Simulation summary

- Ta2NbMo3Co15Pt3 (space group P1): DFT-PBEsol average distance d_avg from Nb to the 12 nearest atoms 2.599 angstrom
- tetragonal PdCu₂ (space group I4/mmm), Hᵢ⁰, cell size N_atoms = 27: DFT-r2SCAN maximum atomic displacement in the host lattice 0.179 angstrom
- Sn2S3Te, sheet: DFT-PBEsol conduction band minimum below the vacuum level 5.35 eV
- tetragonal YPt₅Al₂ (space group I4/mmm): MACE-MPA-0 (machine-learned potential) lowest ω_opt(Γ) (< 0 if imaginary) 64.04 cm⁻¹
- epsilon-InSe (space group P-6m2), Ru substituting for Se (site 1 of 2), 1 in 16: r2SCAN+rVV10 net spin magnetization integrated over the cell 2 μB, maximum atom-resolved spin moment 1.778 μB
- Ca2MgPAs (space group Cmc21), neutral As vacancy, 30-atom cell, from the pure elements: TPSS (remark: doubtful: it includes the strain energy of another functional's geometry) E_form 4.11 eV
- tetragonal CrFe₃Ir₄ (100) surface (space group I4/mmm), slab thickness = 7.5 Å: DFT-r2SCAN (remark: doubtful: it includes the strain energy of another functional's geometry) surface energy γ 2.99 J/m²
- kesterite copper zinc tin sulphide, As(Zn), 1 out of 4: DFT-r2SCAN substitution energy E_sub 3.79 eV
- tetragonal Nb₆WRh (space group I4/mmm), Rh(Nb)⁰ (8-fold site), vs. pure elements, 32 atoms/cell: PET-OMat-S (machine-learned potential) E_form -0.52 eV
- ScZrPd6 (space group P4/mmm), Hf substituting for Zr, 1 in 4: DFT-r2SCAN lattice constant a 3.984 angstrom, c-axis length 7.985 angstrom, average bond length at the dopant site (12 nearest neighbors) 2.806 angstrom, per-atom volume change ΔV/V_0 -0.209 %
- TaNiGa, thin (110)-oriented layer, ca. 12 Å thick, outermost gallium exchanged for aluminum: DFT-PBEsol calculated band-gap energy 0.00 eV
- NiV2O6 (space group C2/c), (001) surface, 10.6 Å film: DFT-HSE06 magnetic moment per atom 0.22 μB per atom
- monoclinic Nb₄VC₅ (110) surface (space group C2/m), slab thickness = 11.8 Å: DFT-r2SCAN near-Fermi-level density of states (DOS, window half-width ≈ 0.2 eV) 0.335 states/eV per atom
- orthorhombic ZrNbCN (space group Pmm2), V(Zr)⁰ (next to 2 C and 4 N), vs. pure elements, 32 atoms/cell: MS1 (remark: doubtful: it includes the strain energy of another functional's geometry) E_form 3.89 eV
- orthorhombic ScFeRuCP (space group Cmc2₁): DFT-PBEsol formation energy -0.71 eV/atom
- orthorhombic Ti₂TaPt₃ (space group Imma): DFT-HSE06 near-Fermi-level density of states (DOS, window half-width ≈ 0.4 eV) 0.602 states/eV per atom
- ThIrAl (space group P31m), Ni substituting for Ir (next to 3 Al and 6 Th), 1 in 9: DFT-r2SCAN near-Fermi-level density of states (DOS, window half-width ≈ 0.4 eV) 0.585 states/eV per atom
- D022 TaPd3 (space group I4/mmm), In substituting for Pd (site 1 of 2), 1 in 27: r2SCAN+SOC (remark: doubtful: it includes the strain energy of another functional's geometry) substitution energy E_sub 0.67 eV
- trigonal Cd₃SSe₂ (space group P3m1), In(Cd) (site 3 of 6), 1 out of 18: DFT-r2SCAN substitution energy E_sub 0.92 eV
- tetragonal ordered LaIr₂As₀.₅P₁.₅ (space group P-4m2), Sn(As), 1 out of 4: DFT-HSE06 near-Fermi-level density of states (DOS, window half-width ≈ 0.4 eV) 0.323 states/eV per atom
- orthorhombic ordered Sn₀.₁₂₅Si₀.₈₇₅C (space group Pmm2), Ge(Si) (site 5 of 5), with 3.57% germanium: DFT-HSE06 lattice constant a 3.136 angstrom, b lattice parameter 6.283 angstrom, c-axis length 8.891 angstrom, average bond length at the dopant site (4 nearest neighbors) 1.977 angstrom, per-atom volume change ΔV/V_0 0.429 %
- trigonal SbSe₂ (space group P-3m1), 2D slab, 5-layer-thick film: r2SCAN+rVV10 WF 5.46 eV
- monoclinic cobalt metagermanate (space group C2/c): DFT-PBEsol magnetic moment per atom 0.60 μB per atom
- trigonal ordered In₀.₂₅Al₀.₇₅P₀.₆₂₅As₀.₃₇₅ (space group P3m1), In(P)⁰ (site 5 of 5), cell size N_atoms = 48: DFT-HSE06 (remark: doubtful: the moment doesn't fit the electron count, so bands are partly filled on this k-mesh) calculated widest DOS gap near the Fermi level E_F 0.739 eV, calculated gap between the highest occupied and lowest unoccupied levels 0.000 eV, net spin magnetization integrated over the cell 1 μB, maximum atom-resolved spin moment 0.175 μB
- trigonal Pb₃Sn₃S₂Se₄ (10-10) surface (space group P-3m1), slab thickness = 10.9 Å: PET-OMAD-S (machine-learned potential) surface energy γ 0.43 J/m²
- vacancy-ordered double perovskite K₂RuBr₆, Cl(Br), 1 out of 24: PET-OMat-S (machine-learned potential) substitution energy E_sub -0.43 eV
- Ca₂VO₄, thin (010)-oriented layer, ≈14-Å-thick layer with the outermost Ca substituted by Pb, indices in the ordered crystal's lattice basis: DFT-PBEsol calculated band-gap energy 0.00 eV
- monoclinic BaLaNiBiO₆ (space group Cm), Mo(Bi), 1 out of 4: DFT-r2SCAN (remark: doubtful: the moment doesn't fit the electron count, so bands are partly filled on this k-mesh) calculated gap between the highest occupied and lowest unoccupied levels 0.000 eV, calculated widest DOS gap near the Fermi level E_F 0.202 eV
- LaAl2C2 (space group P-3m1), (10-11) surface, 5.5 Å film: DFT-r2SCAN near-Fermi-level density of states (DOS, window half-width ≈ 0.2 eV) 0.413 states/eV per atom
- orthorhombic BeCdSe₂ (010) surface (space group Pmc2₁), slab thickness = 13.9 Å: DFT-r2SCAN conduction band minimum below the vacuum level 3.47 eV
- orthorhombic CsNa₂P (space group Pmmn), Rb(Cs), 1 out of 8: DSH calculated widest DOS gap near the Fermi level E_F 1.294 eV, calculated gap between the highest occupied and lowest unoccupied levels 1.294 eV
- cubic MgHfPtZn (110) surface (space group F-43m), slab thickness = 9.1 Å: DFT (LDA) (remark: doubtful: it includes the strain energy of another functional's geometry) surface energy γ 1.69 J/m²